1. Sn(OtBu)4 adsorbed on α-cristobalite SiO2(101) with 4.9 single silanols per nm², coverage 0.61 per nm², intact: r²SCAN+rVV10 shortest hydrogen bond (O-H···O, from the surface's H to the acceptor) 1.72 Å, largest change in C-O bond length on adsorption 0.028 Å, largest change in Sn-O bond length on adsorption 0.024 Å
2. SiMe3(OMe) adsorbed on TiN(111), with a full layer of O in the places of the next N, and H on one O in three, coverage 1.08 per nm², intact: r²SCAN+rVV10 (remark: an idealized termination) shortest hydrogen bond (O-H···O, from the surface's H to the acceptor) 1.65 Å, largest change in Si-O bond length on adsorption 0.023 Å, largest change in C-O bond length on adsorption 0.018 Å